Computed values

## ZrSiC2 (P63mc)
DFT (PBEsol) results
average volume per atom: 13.2 Å^3/atom

## CrHg6 (Fm-3m)
PET-OMat-S (machine-learned potential) results
modulus of rigidity (Hill average): 4.13 GPa
VRH Young's modulus: 11.75 GPa
c11: 29.94 GPa
c12: 22.27 GPa
c44: 4.34 GPa